With r²SCAN on HSE06 geometries, we obtain for a pair made of a S-on-C substitution and a vanadium-on-Si substitution in 4H-silicon carbide (4H polytype, charge 0, spin 3/2, on the quasi-cubic site of C and the quasi-cubic site of Si, about Cs symmetry, nucleus: Si with 4 C at 1.81 to 1.91 Å, 3.2 Å from the atom with the most spin, mean of 2 alike) (remark: the isotropic part lacks core polarization) an isotropic part of the ²⁹Si hyperfine tensor of -20.4 MHz and a b(²⁹Si) (A∥ = a + 2b) of -0.52 MHz.
Calculations on interstitial Ir in beta-Si3N4 (P63/m) (charge 0, spin 1/2, about C1 symmetry, nucleus: Si with 4 N at 1.72 to 1.77 Å, 2.69 Å from the atom with the most spin) with HSE06 (remark: the isotropic part lacks core polarization) yield an isotropic part of the ²⁹Si hyperfine tensor of 2.19 MHz and a b(²⁹Si) (A∥ = a + 2b) of -0.32 MHz.
Calculations on an Au–Cr defect pair (Au_Si–Cr_i) in diamond cubic silicon (Fd-3m, No. 227) (charge -1, spin 2, about Cs symmetry, nucleus: Si with 4 Si at 2.32 to 2.36 Å, 4.83 Å from the atom with the most spin) with r²SCAN on HSE06 geometries (remark: sensitive to the k-mesh; the isotropic part lacks core polarization) yield an isotropic part of the ²⁹Si hyperfine tensor of -17.2 MHz and a b(²⁹Si) (A∥ = a + 2b) of -0.84 MHz.